DFT results

| Compound | Space group | Case | Theory | Remark | Result |
|---|---|---|---|---|---|
| wurtzite AlN | P63mc | Ni on Al's site, charge +1, spin 1, about C3v symmetry, nucleus: N with 1 Ni at 1.93 Å and 3 Al at 1.94 Å, 1.93 Å from the atom with the most spin | DD-PBE0 on HSE06 geometries | may be spin-contaminated | isotropic ¹⁴N hyperfine coupling a 3.13 MHz; axial ¹⁴N hyperfine coupling b (A∥ = a + 2b) -6.86 MHz; quadrupole coupling eQVzz/h of ¹⁴N 5.35 MHz; net spin on the atom (in its Voronoi cell) -0.234 electrons |
| wurtzite gallium nitride | P6_3mc, hexagonal | Be_Ga–Be_Ga center, charge -1, spin 1/2, about Cs symmetry, nucleus: N with 1 Be at 1.83 Å and 3 Ga at 1.93 Å, 2.76 Å from the atom with the most spin | PBEsol on HSE06 geometries | - | isotropic ¹⁴N hyperfine coupling a 12.2 MHz; axial ¹⁴N hyperfine coupling b (A∥ = a + 2b) 4.26 MHz; quadrupole coupling eQVzz/h of ¹⁴N -0.56 MHz; net spin on the atom (in its Voronoi cell) 0.084 electrons |
| h-boron nitride | - | C_N–V_N center, at the measured lattice, charge +1, spin 1/2, about Cs symmetry, nucleus: N with 3 B at 1.41 to 1.49 Å, 2.5 Å from the atom with the most spin | DFT-HSE06 | - | isotropic ¹⁴N hyperfine coupling a 2.02 MHz; axial ¹⁴N hyperfine coupling b (A∥ = a + 2b) 3.10 MHz; quadrupole coupling eQVzz/h of ¹⁴N -0.69 MHz; field-gradient asymmetry η 0.09; net spin on the atom (in its Voronoi cell) 0.057 electrons; net s spin on the atom (in its PAW sphere) 0.001 electrons |
| beta-silicon nitride | - | Tc_Si, charge +1, spin 1, about Cs symmetry, nucleus: N with 2 Si at 1.73 to 1.75 Å and 1 Tc at 1.88 Å, 1.88 Å from the atom with the most spin, mean of 2 alike | DFT-HSE06 | - | isotropic ¹⁴N hyperfine coupling a -0.34 MHz; axial ¹⁴N hyperfine coupling b (A∥ = a + 2b) 3.12 MHz; quadrupole coupling eQVzz/h of ¹⁴N -1.79 MHz; field-gradient asymmetry η 0.42; net spin on the atom (in its Voronoi cell) 0.137 electrons; net s spin on the atom (in its PAW sphere) 0.001 electrons |